DFT results

Ca8Mg2Pd [C2/m] | r²SCAN | elastic tensor component C11 32.7 GPa | elastic tensor component C12 15.5 GPa | elastic tensor component C13 19.5 GPa | elastic tensor component C22 39.8 GPa | elastic tensor component C23 12.2 GPa | elastic tensor component C33 42.0 GPa
rhombohedral Li3Ga2 [R-3m, no. 166] | r²SCAN | elastic tensor component C11 118 GPa | elastic tensor component C12 14.3 GPa | elastic tensor component C13 6.2 GPa | elastic tensor component C33 93.9 GPa | elastic tensor component C44 33.0 GPa | elastic tensor component C14 -20.8 GPa
orthorhombic Y2Ni2Ag [Cmmm, no. 65] | r²SCAN | elastic tensor component C44 21.1 GPa | elastic tensor component C55 41.4 GPa | elastic tensor component C66 18.1 GPa
monoclinic Hf4NSe5 [C2/m, no. 12] | r²SCAN | elastic tensor component C46 -5.4 GPa
orthorhombic MgRuAl4 [Pmma, no. 51] | r²SCAN | elastic tensor component C44 54.1 GPa | elastic tensor component C55 76.6 GPa | elastic tensor component C66 79.5 GPa
Co2Pd [P-3m1] | r²SCAN | elastic tensor component C11 348 GPa | elastic tensor component C12 142 GPa | elastic tensor component C13 123 GPa | elastic tensor component C33 371 GPa | elastic tensor component C44 71.8 GPa | elastic tensor component C14 -32.2 GPa
cubic La6YSe8 [Fm-3m, no. 225] | r2SCAN+rVV10 | elastic tensor component C11 158 GPa | elastic tensor component C12 18.8 GPa | elastic tensor component C44 20.0 GPa
triclinic C14H22I2N2O4PtS2 [P-1, no. 2] | r2SCAN+rVV10 | elastic tensor component C45 -1.8 GPa | elastic tensor component C46 3.2 GPa | elastic tensor component C56 -3.2 GPa
tetragonal Ti2CuZn5 [I4/mmm, no. 139] | r²SCAN | elastic tensor component C11 180 GPa | elastic tensor component C12 65.4 GPa | elastic tensor component C13 101 GPa | elastic tensor component C33 150 GPa | elastic tensor component C44 102 GPa | elastic tensor component C66 55.7 GPa
moganite-type AlPO4 [P2/c] | r²SCAN | elastic tensor component C11 85.1 GPa | elastic tensor component C12 4.7 GPa | elastic tensor component C13 7.7 GPa | elastic tensor component C22 54.2 GPa | elastic tensor component C23 -1.3 GPa | elastic tensor component C33 55.7 GPa
ZrW2 [Fd-3m] | r²SCAN | elastic tensor component C11 329 GPa | elastic tensor component C12 169 GPa | elastic tensor component C44 103 GPa
triclinic Ca2Bi10O17 [P1, no. 1] | r2SCAN+rVV10 | elastic tensor component C24 2.5 GPa | elastic tensor component C25 2.1 GPa | elastic tensor component C26 7.5 GPa | elastic tensor component C34 -1.3 GPa | elastic tensor component C35 3.3 GPa | elastic tensor component C36 -2.1 GPa
monoclinic Hf2FeSi2 [C2/m, no. 12] | r²SCAN | elastic tensor component C46 0.6 GPa
orthorhombic NaNpO2(CO3) [Pmn21, no. 31] | r²SCAN | elastic tensor component C44 12.7 GPa | elastic tensor component C55 6.0 GPa | elastic tensor component C66 43.1 GPa
monoclinic AgCuGaF6 [C2/c, no. 15] | r²SCAN | elastic tensor component C11 95.3 GPa | elastic tensor component C12 59.8 GPa | elastic tensor component C13 34.6 GPa | elastic tensor component C22 115 GPa | elastic tensor component C23 40.6 GPa | elastic tensor component C33 47.0 GPa
triclinic Ba2MoO5 [P1, no. 1] | r²SCAN | elastic tensor component C45 -1.4 GPa | elastic tensor component C46 0.0 GPa | elastic tensor component C56 0.0 GPa
monoclinic Y2Pd2Cu3 [C2/m, no. 12] | r²SCAN | elastic tensor component C46 3.2 GPa
orthorhombic Zr4PdC2 [Cmcm, no. 63] | r²SCAN | elastic tensor component C44 81.3 GPa | elastic tensor component C55 90.5 GPa | elastic tensor component C66 106 GPa
orthorhombic Mg3Pt3Zn2 [Immm, no. 71] | r²SCAN | elastic tensor component C44 74.5 GPa | elastic tensor component C55 83.2 GPa | elastic tensor component C66 80.3 GPa
LiErO2 [P21/c] | r²SCAN | elastic tensor component C46 -0.9 GPa
tetragonal Y4As3Se [I4/mmm, no. 139] | r²SCAN | elastic tensor component C11 199 GPa | elastic tensor component C12 26.0 GPa | elastic tensor component C13 25.9 GPa | elastic tensor component C33 197 GPa | elastic tensor component C44 43.9 GPa | elastic tensor component C66 44.0 GPa
CaCu4Zn [F-43m] | r²SCAN | elastic tensor component C11 128 GPa | elastic tensor component C12 80.8 GPa | elastic tensor component C44 31.0 GPa
Sc2TeSe [R-3m] | r²SCAN | elastic tensor component C11 120 GPa | elastic tensor component C12 52.4 GPa | elastic tensor component C13 54.1 GPa | elastic tensor component C33 126 GPa | elastic tensor component C44 56.6 GPa | elastic tensor component C14 24.6 GPa
triclinic C6H16Cl2P2Sn [P-1, no. 2] | r2SCAN+rVV10 | elastic tensor component C24 0.7 GPa | elastic tensor component C25 0.5 GPa | elastic tensor component C26 4.4 GPa | elastic tensor component C34 -3.4 GPa | elastic tensor component C35 -2.2 GPa | elastic tensor component C36 1.4 GPa
orthorhombic TaAlGe [F222, no. 22] | r²SCAN | elastic tensor component C44 60.3 GPa | elastic tensor component C55 49.2 GPa | elastic tensor component C66 107 GPa
monoclinic Ba8Ge2P [C2/m, no. 12] | r²SCAN | elastic tensor component C11 20.7 GPa | elastic tensor component C12 11.1 GPa | elastic tensor component C13 8.5 GPa | elastic tensor component C22 34.3 GPa | elastic tensor component C23 13.3 GPa | elastic tensor component C33 30.3 GPa
tetragonal Pt8Al21 [I41/a, no. 88] | r²SCAN | elastic tensor component C11 253 GPa | elastic tensor component C12 107 GPa | elastic tensor component C13 94.6 GPa | elastic tensor component C33 223 GPa | elastic tensor component C44 73.5 GPa | elastic tensor component C66 65.5 GPa
monoclinic Ba2Pt6ZnGe [C2/m, no. 12] | r²SCAN | elastic tensor component C11 136 GPa | elastic tensor component C12 76.8 GPa | elastic tensor component C13 76.5 GPa | elastic tensor component C22 157 GPa | elastic tensor component C23 78.8 GPa | elastic tensor component C33 138 GPa
hexagonal PrMgPt [P-62m, no. 189] | r²SCAN | elastic tensor component C11 106 GPa | elastic tensor component C12 62.2 GPa | elastic tensor component C13 70.4 GPa | elastic tensor component C33 112 GPa | elastic tensor component C44 33.0 GPa
Ag2ZrIn [Fm-3m] | r²SCAN | elastic tensor component C11 124 GPa | elastic tensor component C12 110 GPa | elastic tensor component C44 66.9 GPa
As2Se3 [P-1] | r2SCAN+rVV10 | elastic tensor component C45 0.1 GPa | elastic tensor component C46 -0.2 GPa | elastic tensor component C56 -1.0 GPa
monoclinic ScV3O9 [C2/c, no. 15] | r²SCAN | elastic tensor component C46 1.6 GPa